1. LuZr2N3 (Immm): DFT-r2SCAN formation energy -1.99 eV per atom